Simulation summary

At the DFT (PBE) level, BC2N (Pmm2) (-0.75% biaxial strain in the (100) plane) shows a strain energy per atom of 2.263 meV atom⁻¹ and a mean in-plane normal stress in the tension-positive convention of -7.719 GPa.
According to non-SCC DFTB (tight binding), w-BN (P63mc) (+3% uniaxial strain along [11-20], other dimensions held) has a strain energy per atom of 11.09 meV atom⁻¹ and an applied uniaxial stress (σ > 0 for tension) of 17.66 GPa.